Au1 Ce1 Sn1 in P63mc, No. 186, +1% [0001] uniaxial strain by RPBE => total magnetic moment per atom 0.3 μ_B/atom
Fe3 Li3 O8 Pd1 in R-3m, No. 166, +0.8% biaxial strain parallel to (0001) by AM05+U => total magnetic moment per atom 1.0 μ_B/atom